| Compound | Symmetry | Functional | Result |
|---|---|---|---|
| monoclinic HgAg2GeTe2S2 | C2 | r2SCAN meta-GGA | mass density 6.19 g/cm³; energy relative to competing phases 43 meV per atom; E_coh 2.75 eV atom⁻¹ |
| tetragonal Sn2GeO6 | P42/mnm | r2SCAN meta-GGA | mass density 6.74 g/cm³; energy relative to competing phases 28 meV per atom; E_coh 4.87 eV atom⁻¹ |
| cubic Ca4SeS3 | Pm-3m | r2SCAN meta-GGA | mass density 2.92 g/cm³; energy relative to competing phases 13 meV per atom; E_coh 4.88 eV atom⁻¹ |
| orthorhombic sodium indium bromide NaInBr4 | P212121 | r2SCAN+rVV10 | mass density 4.04 g/cm³; energy relative to competing phases 35 meV per atom; E_coh 2.85 eV atom⁻¹ |
| monoclinic intermetallic TiTa3Nb6 | P21/m | r2SCAN meta-GGA | mass density 10.63 g/cm³; energy relative to competing phases 24 meV per atom; E_coh 6.69 eV atom⁻¹; electronic DOS g(E_F) 1.36 per eV per atom |
| Nd2MgNi2 | P4/mbm | r2SCAN meta-GGA | mass density 6.59 g/cm³; energy relative to competing phases 13 meV per atom; electronic DOS g(E_F) 0.69 per eV per atom |
| tetragonal intermetallic VNiAl | P4mm | r2SCAN meta-GGA | mass density 5.97 g/cm³; energy relative to competing phases 96 meV per atom; E_coh 4.67 eV atom⁻¹; electronic DOS g(E_F) 0.45 per eV per atom |
| orthorhombic scandium zirconium germanide Sc2Zr3Ge4 | Pnma | r2SCAN meta-GGA | mass density 6.09 g/cm³; energy relative to competing phases 30 meV per atom; E_coh 5.41 eV atom⁻¹; electronic DOS g(E_F) 0.55 per eV per atom |